Calculated properties

At the HSE06 level, Cu2HgSiSeS3 in Cm, no. 8 shows a formation energy per atom of -0.50 eV per atom.

According to PET-OMat-S (machine-learned potential), Ag4Zn2Ga in Cmmm has an arithmetic mean of the Voigt and Reuss shear moduli of 23.86 GPa, a Hill Young's modulus EH of 64.83 GPa, a Poisson's ratio from the Hill-averaged bulk and shear moduli of 0.358, a longitudinal sound velocity vl (polycrystalline) of 3.573 km s⁻¹, a polycrystalline shear wave velocity of 1.678 km s⁻¹ and an elastic Debye temperature θD of 215.8 K.

According to r2SCAN+D3(BJ)-ATM, As2O2Te in I4/mmm, no. 139 has an average volume per atom of 15.6 Å³ per atom.

According to PBEsol, Nb4Pd in Fmmm, no. 69 has a density of states within about 0.4 eV of the Fermi energy of 1.003 states/eV per atom.

At the r2SCAN+SOC level, Zr2CO in P4/mmm, no. 123 shows a theoretical VBM–CBM gap of 0.00 eV.

According to PET-MAD-S 1.6 (machine-learned potential), Hg2Ge2P3As in C2, no. 5 has a B0 of 69 GPa.

According to PBEsol, Ba2Ru2RhAuB4 in C222, no. 21 has a density of states within about 0.2 eV of the Fermi energy of 0.208 states/eV per atom, an arithmetic mean of the Voigt and Reuss shear moduli of 56.08 GPa, a Hill Young's modulus EH of 141.2 GPa, a Poisson's ratio from the Hill-averaged bulk and shear moduli of 0.259, a longitudinal sound velocity vl (polycrystalline) of 4.690 km s⁻¹ and a polycrystalline shear wave velocity of 2.674 km s⁻¹.

According to PBEsol, PdInSn in F-43m, no. 216 has a formation energy per atom of -0.45 eV per atom.

At the B3LYP level, MgSnO2 in I4mm shows a theoretical lowest direct band-gap energy E_dir of 3.563 eV.

At the r2SCAN level, V4SiS8 in F-43m, no. 216 shows a magnetization M of 0.31 Bohr magnetons per atom.

According to PET-MAD-S 1.6+D3(BJ) (machine-learned potential), Ga7P3AsSb3 in R3m, no. 160 has an average volume per atom of 23.8 Å³ per atom.

According to PBEsol, MgAl2ZrO6 in P-3m1, no. 164 has an average volume per atom of 10.6 Å³ per atom.

According to rVV10, HfZrS3Se in Pm (-1% uniaxial strain along [001]) (remark: without LO-TO splitting) has a maximum zone-center phonon frequency (no LO-TO splitting) of 307 cm-1.

According to r2SCAN, AgB in I4/mmm, no. 139 has a resistivity–mean free path product in the basal plane of 9.711 10⁻¹⁶ Ω m² and a (ρλ)_c of 17.71 10⁻¹⁶ Ω m².

At the HSE06 level, AlGaNP in P1, no. 1 (+1.5% [100] uniaxial strain) shows an average volume per atom of 15.4 Å³ per atom.

According to vdW-DF3-opt2, Mg2ScZn in F-43m, no. 216 has an average volume per atom of 19.3 Å³ per atom.